bare W(110) surface relative to amorphous SiO₂ with 4.1 OH nm⁻², initial uptake of HfCl4 after the inhibitor dichlorodimethylsilane (100 Pa; a layer with a one-molecule gap in each cell wherever it stays), precursor pressure of 10 Pa | transition-state theory on rev-vdW-DF2//r2SCAN+rVV10 (no better than guessing on published processes) (remark: this method missed its lab check on sticking probabilities; first steps on ideal surfaces, not a film's selectivity; one patch of a glass that a learned potential made; the slab has a lower form; this approach missed its lab check on selectivity; uptake on W(110) may be too high) | log10 of the ratio of the uptake rate on W(110) to that on SiO₂ at 150 °C: 0.1 | log10 of the ratio of the uptake rate on W(110) to that on SiO₂ at 250 °C: 0.4 | log10 of the ratio of the uptake rate on W(110) to that on SiO₂ at 350 °C: 1.0